Calculations on a F–Zr defect pair (F_O–Zr_La) in hexagonal La2O3 (space group P-3m1) (charge +2, on the O site with 6 La at 2.73 Å, atom: F with 5 La at 2.65 to 2.89 Å, 6 O at 2.96 to 3.18 Å and 1 Zr at 3.19 Å, part of the defect) with DFT (r2SCAN) yield a QTAIM atomic charge of F in the ground state of -0.86 e. With r2SCAN on r2SCAN+rVV10 geometries, we obtain for an F atom (bonded to Xe, and to Hf of the surface) of intact adsorbed XeF2 on bare monoclinic HfO2(-111) (coverage 0.76 per nm²) (remark: at best metastable, as a reacted form is lower; less sure, as electrons probably drifted into a level that the hole pulls down) a Bader atomic charge q(F) in the core-hole final state, hole charge counted of -0.02 e and an increase in the adsorbate's Bader electron population with the core hole (an overestimate of the charge transfer) of 0.34.